First-principles data

| Formula | System | Theory | Remark | Result |
|---|---|---|---|---|
| bare Ru(0001) | Cl atom (bonded to 3 Ru of the surface) of reacted HCl (split into Cl (on Ru) and H (on Ru)), coverage 0.99 per nm² | RPBE ΔSCF on r2SCAN+rVV10 geometries | other products may be lower | Cl 2p3/2 XPS peak position on a Fermi-referenced binding-energy scale calibrated with one measured line 198.94 eV |
| gas-phase abstraction reaction of H atoms with Al(CH<sub>3</sub>)<sub>2</sub>Cl to give Al(CH<sub>3</sub>)<sub>2</sub> and HCl | - | ωB97M-V//ωB97X-D3(BJ) | - | κ<sub>Eckart</sub> (highest TS, 100 °C) 1; κ<sub>Eckart</sub> (highest TS, 200 °C) 1; κ<sub>Eckart</sub> (highest TS, 300 °C) 1; κ<sub>Eckart</sub> (highest TS, 400 °C) 1 |
| a-InGaZnO<sub>4</sub> at a low density of 4.75 g/cm³ | Zn atom (neighbours O at 1.83, 1.88 and 1.88 Å; nearest metal Zn at 2.95 Å; 2.43 Å from the defect) at an O vacancy (charge +2; the missing O was bonded to 2 In and 1 Zn; nearest metals Zn at 2.4 Å, Zn at 2.8 Å, In at 2.9 Å, Ga at 3.9 Å and Zn at 4.0 Å) | r2SCAN meta-GGA | not checked against measurements; a learned potential made the glass; includes a lasting rearrangement of the glass; without the cell's charged background, about 0.2 eV higher per unit of positive charge; with the core hole its sign may differ | initial-state contribution to the Zn 1s binding energy shift from the average over Zn atoms in the defect-free film 0.79 eV; initial-state zinc 1s core-electron binding energy minus that of the same atom without the defect 0.69 eV |
| bare Si(100), with buckled dimers (p(2×2)) | O atom (in C5H7O; bonded to C, and to Si of the surface) of reacted acetylacetone (enol) (split into C5H7O (on Si) and OH (on Si)), coverage 0.85 per nm² | r2SCAN ΔSCF on r2SCAN+rVV10 geometries | other products may be lower; less sure, as electrons probably drifted into a level that the hole pulls down | oxygen 1s ionisation energy referred to the adsorbate-free surface's vacuum level after calibration against a single measured line 537.77 eV |
| the reaction SiH2Cl2* → SiHCl2* + H* on Si-terminated tetragonal WSi2(112) | - | harmonic transition-state theory on RPBE//rev-vdW-DF2 | the reactant is unbound in this method, so this means little | log10(k<sub>f</sub>/s⁻¹) at 200 °C 9.3; log10(k<sub>f</sub>/s⁻¹) at 300 °C 9.7; log10(k<sub>f</sub>/s⁻¹) at 400 °C 10.0 |
| non-crystalline HfO<sub>2</sub> with 6.7 surface OH groups per square nanometer | reaction O-H* + HfCl4 → O-HfCl3* + HCl at a full inhibitor layer of butylphosphonic acid (bound by BuPO3H2 + OH* → PC4H10O3* + H2O; 3.3 per nm²), 1.19 nm² cell, gas at 10 Pa | transition-state theory on ωB97M-V//r2SCAN+rVV10 | not checked against measurements; one patch of a glass that a learned potential made; the top may be a constrained point on the way into the layer; with estimated vibrations | log10 of the net rate per site in s⁻¹ at 150 °C, ignoring competing reactions 0.2; log10 of the net rate per site in s⁻¹ at 250 °C, ignoring competing reactions 2.6; log10 of the net rate per site in s⁻¹ at 350 °C, ignoring competing reactions 3.1 |
| (010) YF<sub>3</sub> surface | reaction Y(acac)* + F* + Hacac(g) → Y(acac)2* + HF(g) at a top Y atom (originally bonded to 8 F), 1.66 nm² cell | r2SCAN+rVV10 | not checked against measurements; a state may be metastable | ΔE<sub>rxn</sub> for the ligand-uptake step 0.08 eV |
| an extra Rh atom in amorphous TiB2 | relaxed from the largest voids, mean over sites | RPBE on r2SCAN geometries | not checked against measurements; a learned potential made the glass; the glass settled further at some sites | solution energy with bulk rhodium as the reference state -1.03 eV |